Q: What does r²SCAN give for CuAu-ordered GaAlN2 (P-4m2) (temperature: 300)?
A: The r2SCAN-BTE phonon thermal conductivity at room temperature, maximised over all directions is 158.53 W m⁻¹ K⁻¹, the average lattice thermal conductivity κL at room temperature without isotope scattering (Boltzmann transport equation, r2SCAN) is 154.82 W m⁻¹ K⁻¹, the 4ph scattering rate Γ_4ph normalised by the total rate for heat-carrying modes at room temperature (BTE with r2SCAN force constants) is 2.1 %, the κ-weighted median phonon MFP (r2SCAN, BTE, 300 K) is 325.9 nm, the a-axis lattice thermal conductivity at room temperature (r2SCAN, phonon BTE) is 158.53 W m⁻¹ K⁻¹ and the phonon thermal conductivity along b at room temperature from r²SCAN Boltzmann transport calculations is 158.53 W m⁻¹ K⁻¹.

Q: What does r2SCAN+rVV10 give for Cd5Se4S (P3m1)?
A: The r2SCAN-BTE phonon thermal conductivity at room temperature, maximised over all directions is 4.78 W m⁻¹ K⁻¹.

Task: estimate the r2SCAN+D4 result for ZrBr2 (P63/mmc) (temperature: 300).
Answer: r2SCAN-BTE phonon thermal conductivity at room temperature, maximised over all directions 21.28 W m⁻¹ K⁻¹, average lattice thermal conductivity κL at room temperature without isotope scattering (Boltzmann transport equation, r2SCAN) 14.84 W m⁻¹ K⁻¹, 4ph scattering rate Γ_4ph normalised by the total rate for heat-carrying modes at room temperature (BTE with r2SCAN force constants) 4.4 %, κ-weighted median phonon MFP (r2SCAN, BTE, 300 K) 71.0 nm, a-axis lattice thermal conductivity at room temperature (r2SCAN, phonon BTE) 21.28 W m⁻¹ K⁻¹ and phonon thermal conductivity along b at room temperature from r²SCAN Boltzmann transport calculations 21.28 W m⁻¹ K⁻¹

Task: estimate the r²SCAN result for ThCeO4 (R-3m) (temperature: 300).
Answer: r2SCAN-BTE phonon thermal conductivity at room temperature, maximised over all directions 9.78 W m⁻¹ K⁻¹, average lattice thermal conductivity κL at room temperature without isotope scattering (Boltzmann transport equation, r2SCAN) 9.64 W m⁻¹ K⁻¹, 4ph scattering rate Γ_4ph normalised by the total rate for heat-carrying modes at room temperature (BTE with r2SCAN force constants) 4.0 %, κ-weighted median phonon MFP (r2SCAN, BTE, 300 K) 18.7 nm, a-axis lattice thermal conductivity at room temperature (r2SCAN, phonon BTE) 9.78 W m⁻¹ K⁻¹ and phonon thermal conductivity along b at room temperature from r²SCAN Boltzmann transport calculations 9.78 W m⁻¹ K⁻¹